Calculated properties

At the r²SCAN level, langasite-type NbGa₃Sr₃Si₂O₁₄ shows an incompressibility of 104 GPa.